compound & case & functional & remark & magnitude of the vacuum potential step across the slab [eV] \\
\hline
a free-standing (111) film of 5 cation layers cut from non-polar orthorhombic (Pbcn) ZrO2 & indexed on a 5.0 × 5.6 × 5.2 Å cell, with 1 HF taken up on each face per 48 Å² cell & LDA on r2SCAN+rVV10 geometries & not checked against measurements; the Pbcn crystal isn't quite a minimum; it may have no barrier to the lower form; sensitive to the arrangement of H; only metastable & 0.53 \\